According to DFT (r2SCAN), MgP2 (space group P21/c) has a net magnetic moment μ of 0.00 μ_B/atom. At the r2SCANh level, BaNiTeO6 (space group P312) shows a net magnetic moment μ of 0.00 μ_B/atom. According to DFT-PBEsol, Sc4AsTe3 (space group Cmmm) has a net magnetic moment μ of 0.00 μ_B/atom. At the DFT (r2SCAN) level, half-Heusler LiZnAs shows a net magnetic moment μ of 0.00 μ_B/atom. At the DFT (r2SCAN) level, Na3PO4 (space group Pmn21) shows a net magnetic moment μ of 0.00 μ_B/atom. According to r2SCANh, chalcopyrite AgAlTe2 has a net magnetic moment μ of 0.00 μ_B/atom. According to hybrid DFT (HSE06), AgZn2InPo4 (space group I-42m) has a net magnetic moment μ of 0.00 μ_B/atom. According to DFT (r2SCAN), Au4Al (space group P213) has a net magnetic moment μ of 0.00 μ_B/atom. At the DFT (r2SCAN) level, Pd48BeP15 (space group Cm) shows a net magnetic moment μ of 0.00 μ_B/atom. At the DFT (r2SCAN) level, SrSn3 (space group R-3m) shows a net magnetic moment μ of 0.00 μ_B/atom. According to rev-vdW-DF2, ScInTe3 (space group R3m) has a net magnetic moment μ of 0.00 μ_B/atom. According to DFT (LDA), WGeAs (space group C2/m) has a net magnetic moment μ of 0.00 μ_B/atom. At the r2SCAN+rVV10 level, ThTcBr (space group R-3m) shows a net magnetic moment μ of 0.00 μ_B/atom. At the r2SCAN+rVV10 level, Ag2MgSiS4 (space group Pc) shows a net magnetic moment μ of 0.00 μ_B/atom. At the DFT (r2SCAN) level, Pd2Cu5 (space group C2/c) shows a net magnetic moment μ of 0.00 μ_B/atom. According to DFT (r2SCAN), FeCo7 (space group Fm-3m) has a net magnetic moment μ of 1.94 μ_B/atom. According to DFT (r2SCAN), Nd3Te2 (space group Pnma) (remark: 4f moments left out) has a net magnetic moment μ of 0.00 μ_B/atom. At the r2SCAN+rVV10 level, Th3OsTe2 (space group C2/m) shows a net magnetic moment μ of 0.00 μ_B/atom. At the DFT (r2SCAN) level, Cu2MgSiS4 (space group I-42m) shows a net magnetic moment μ of 0.00 μ_B/atom. At the DFT (r2SCAN) level, Ti3TaAl2C2 (space group P3m1) shows a net magnetic moment μ of 0.00 μ_B/atom. According to r2SCAN+rVV10, Zr3BiTe (space group P21/m) has a net magnetic moment μ of 0.00 μ_B/atom. At the r2SCAN+rVV10 level, Ca2MgTeO6 (space group P21/c) shows a net magnetic moment μ of 0.00 μ_B/atom. According to r2SCANh, SrHg16Cd15O32 (space group C2/m) has a net magnetic moment μ of 0.00 μ_B/atom. At the r2SCAN+U level, Cr8Hf7WF48 (space group I4/mmm) (remark: the magnetic order is undecided) shows a net magnetic moment μ of 0.22 μ_B/atom. At the DFT (r2SCAN) level, TaSi15B8P8 (space group C2) (remark: the magnetic order is undecided) shows a net magnetic moment μ of 0.03 μ_B/atom. At the r2SCAN+rVV10 level, CsCl-type ScZn shows a net magnetic moment μ of 0.00 μ_B/atom. According to DFT (r2SCAN), MnFeGa (space group P63/mmc) has a net magnetic moment μ of 2.00 μ_B/atom. At the DFT (r2SCAN) level, Y2Rh3Ge (space group R-3m) shows a net magnetic moment μ of 0.00 μ_B/atom. According to r2SCAN+rVV10, 4H-SnS2 has a net magnetic moment μ of 0.00 μ_B/atom. According to HSEsol, CsLuCdTe3 (space group Cmcm) has a net magnetic moment μ of 0.00 μ_B/atom. According to DFT (r2SCAN), Zn2TeO5 (space group C2/c) has a net magnetic moment μ of 0.00 μ_B/atom. At the DFT (r2SCAN) level, ordered SrCd0.5Zn1.5 (space group Cm) shows a net magnetic moment μ of 0.00 μ_B/atom.